DFT results

| compound | symmetry | functional | remark | result |
|---|---|---|---|---|
| PbBi4Te7 | P-3m1, #164 | r2SCAN+rVV10 | - | net moment 0.00 μB/atom |
| franklinite (ZnFe2O4) | - | r2SCAN | not an altermagnet | spin polarisation of a current along its best direction 0.00 %; largest altermagnetic splitting 0.00 eV; mean altermagnetic splitting 0.000 eV |